At the r2SCAN on r2SCAN+rVV10 geometries level, a surface Cu atom (bonded to 9 Cu, and to I of the adsorbate; 0.2 Å below the adsorbate-free surface's top heavy atom) beside intact adsorbed IF5 on bare Cu(111) (coverage 1.14 per nm²) (remark: partly dissociated, with a bond stretched by over 18%) shows an atoms-in-molecules (AIM) charge on Cu in the ground state of 0.00 e and a Bader charge on Cu in the core-hole state, including the charge of the hole of 0.49 e.